Computed values

With rev-vdW-DF2, we obtain for the decomposition of surface-bound CH₃CNCH to surface-bound CH₂CNCH and hydrogen adatom on Ir(111) (remark: this method missed its lab check) an activation barrier from the adsorbed reactant of 0.57 eV.
With optB88-vdW//rev-vdW-DF2, we obtain for the TiNI₃(a) → TiI₃(a) + N(a) step on the TiN(100) slab with a terminating layer of N and Ti atoms (remark: this method puts whole depositions too far uphill) a reaction energy (each species adsorbed separately) of 2.59 eV.
Calculations on the gas-phase reaction WOCl4(OMe2) → WOCl4 + Me2O with r²SCAN-D4//PBE0-D3(BJ) (remark: this method missed its lab check) yield a bond dissociation enthalpy at 298 K of 61.1 kJ/mol.
Calculations on an interstitial atom of Ga sitting inside the free-standing GaTe monolayer with HSE06 (remark: the same atoms are lower as another defect; not checked against measurements) yield a binding energy of the free neutral atom to the sheet (positive if bound) of 0.59 eV.
With ωB97M-V//PBE0-D3(BJ), we obtain for the gas-phase reaction ReO3(OEt) → ReO3 + OEt (remark: not checked against measurements) a bond dissociation enthalpy at 298 K of 389.4 kJ/mol, a Gibbs energy of reaction at 298 K and 1 bar of 335 kJ/mol, a Gibbs energy of reaction at 500 K and 1 bar of 296 kJ/mol and a Gibbs energy of reaction at 700 K and 1 bar of 258 kJ/mol.
With r²SCAN+rVV10, we obtain for the reaction O-H* + HfCl4 → O-HfCl3* + HCl (first ligand exchange) on hydroxylated monoclinic HfO₂(001) with 7.6 bridging OH/nm² (1.06 nm² surface cell) a zero-point correction to the adsorption energy before reaction of 0.03 eV and a zero-point correction to the reaction energy (from the separated reactants to the separated products) of -0.10 eV.
With PBEsol, we obtain for a (110)-oriented SrTiO₃/CaZrO₃ perovskite superlattice (1:1 cation layers per repeat, no external stress) (remark: not checked against measurements) an energy relative to 0.5 perovskite SrTiO3 + 0.5 perovskite CaZrO3 of 94.9 meV per formula unit.
With transition-state theory on HSE06-D3(BJ)//r²SCAN+rVV10, we obtain for the reaction [C2H3O2]* + MoF6 → F* + [C2H3O2]MoF5 at a full inhibitor layer of acetic acid (bound by AcOH + NH2* → C2H3O2* + NH3; 4.3 per nm²) on NH₂/NH-terminated amorphous Si₃N₄ (4.3 NH₂/nm², 4.3 NH/nm²) (surface cell area 1.16 nm², p = 10 Pa) (remark: not checked against measurements; from a constrained structure, not a true saddle; its edge-sharing tetrahedra may be unusually reactive; its electronic state is in doubt; one patch of a glass that a learned potential made; the slab has a lower form; with estimated vibrations) a log10 of the net rate per site in s⁻¹, ignoring competing reactions (250 °C) of -8.7, a log10 of the net rate per site in s⁻¹, ignoring competing reactions (400 °C) of -6.8 and a log10 of the net rate per site in s⁻¹, ignoring competing reactions (550 °C) of -5.6.
Calculations on Ce-substituted anatase TiO₂ (1 Ce on Ti sites per 8 formula units) (stress-free, space group Cmm2) with DD-PBE0 on r²SCAN+rVV10 geometries (remark: not checked against measurements; functionals give different space groups) yield a calculated band gap of 3.24 eV.
Calculations on the reaction [C6H17N2Si]* + MoO2Cl2 → Cl* + [C6H17N2Si]MoO2Cl* at a full inhibitor layer of bis(dimethylamino)dimethylsilane (bound by SiMe2(NMe2)2 → SiC6H17N2* + ½ H2; 1.9 per nm²) on clean ruthenium (0001) surface (surface cell area 1.57 nm², p = 10 Pa) with transition-state theory on r²SCAN+rVV10 (remark: not checked against measurements; from a constrained structure, not a true saddle; the adsorbed precursor is ionized, so this holds only at about one per cell; the product can fall back, so it assumes a further step that takes 1 s; with estimated vibrations) yield a log10 of the net rate per site in s⁻¹, ignoring competing reactions (250 °C) of -3.7, a log10 of the net rate per site in s⁻¹, ignoring competing reactions (400 °C) of -5.9 and a log10 of the net rate per site in s⁻¹, ignoring competing reactions (550 °C) of -7.3.
With r2SCAN, we obtain for a Ga atom (bonded to 5 O; 3.43 Å from the defect) at an O vacancy (charge 0; the missing O was bonded to 1 In and 2 Ga; nearest metals Ga at 1.4 Å, Ga at 2.0 Å, In at 2.1 Å, Ga at 3.4 Å and Ga at 3.4 Å) in amorphous In-Ga mixed oxide with a molar In-to-Ga ratio of 1:2 (remark: not checked against measurements; a learned potential made the glass; with the core hole its sign may differ) an initial-state Ga 1s binding-energy shift (relative to its element's mean in the defect-free film) of -0.14 eV and an initial-state Ga 1s binding-energy shift (relative to the same atom without the defect) of 0.04 eV.
With PBEsol on HSE06 geometries, we obtain for a substitutional Cd impurity in c-elemental silicon (charge 0, spin 1, about C3v symmetry, nucleus: Cd with 4 Si at 2.47 to 2.58 Å, part of the defect, 2.57 Å from the atom with the most spin) (remark: the ground state is unsure; the isotropic part lacks core polarization) an isotropic ¹¹¹Cd hyperfine coupling a of 49.7 MHz and an axial ¹¹¹Cd hyperfine coupling b (A∥ = a + 2b) of 27 MHz.
With B2GP-PLYP-D3(BJ)//ωB97X-D3(BJ), we obtain for the gas-phase dissociative ionization e⁻ + Ge(OH)(dmap) → Ge(OH) + dmap⁺ (rearranged) + 2 e⁻ (dmap: 1-dimethylamino-2-propoxo) (remark: not checked against measurements) a thermochemical threshold energy at 0 K of 9.30 eV.
With r²SCAN+rVV10, we obtain for the reaction O-H* + MoF6 → O-MoF5* + HF on 4H-SiC(0001) surface with one OH group bonded to each topmost Si (0.98 nm² supercell) (remark: on the hexagonally stacked one of this polytype's two terraces) a Bader charge of the reacting Mo atom at the transition state of 3.16 e and a Bader charge of the reacting F atom at the transition state of -0.76 e.
Calculations on the reaction O-H* + TiBr4 → O-TiBr3* + HBr (first ligand exchange) on α-cristobalite SiO₂(101) at a hydroxyl coverage of 4.9 nm⁻² (one OH per silanol Si) (1.63 nm² supercell) with HSE06-D3(BJ)//r²SCAN+rVV10 (remark: r2SCAN+rVV10 missed its lab check on barriers) yield an activation barrier (from the adsorbed state) of 0.66 eV, a transition-state energy (relative to the separated reactants) of -0.18 eV, a reverse barrier (from the adsorbed products) of 0.72 eV and an overall barrier (largest rise from any state to a later one, desorption included) of 0.66 eV.
Calculations on the gas-phase addition of H₂ to RuO₄ to form RuO₂(OH)₂ with PW6B95-D3(BJ)//ωB97X-D3(BJ) (remark: not checked against measurements) yield an activation enthalpy at 298 K (from separated reactants, singlet path) of 53.7 kJ/mol.